CuSe₂Sr (P4/mmm, #123) by SevenNet-0 (machine-learned potential) → lowest zone-center optical phonon frequency (negative if imaginary) 53.45 cm⁻¹
CoMn₂Ni (P6̄m2, #187) by MACE-MPA-0 (machine-learned potential) → lowest zone-center optical phonon frequency (negative if imaginary) 60.47 cm⁻¹
Ca₄MgSr (P4/mmm, #123) by HSE06 → lowest zone-center optical phonon frequency (negative if imaginary) 59.19 cm⁻¹
C4H12F4O2Se2Sn2 (P-1), at 1.5 GPa by rVV10 → lowest zone-center optical phonon frequency (negative if imaginary) 59.71 cm⁻¹
RbIBr (Cm) by r²SCAN → lowest zone-center optical phonon frequency (negative if imaginary) 11.80 cm⁻¹, mean high-frequency relative permittivity 4.026, zero-frequency electronic refractive index (directional average) 2.007
ordered Mg₀.₂Hg₀.₈S₀.₆Se₀.₄ (R3m, #160) by PBEsol → lowest zone-center optical phonon frequency (negative if imaginary) 18.45 cm⁻¹
L12 AuNi₃ by MACE-MPA-0 (machine-learned potential) → lowest zone-center optical phonon frequency (negative if imaginary) 121.8 cm⁻¹
cesium hexabromotantalate(V) (C2/m, #12) by PET-OMat-S (machine-learned potential) → lowest zone-center optical phonon frequency (negative if imaginary) 19.00 cm⁻¹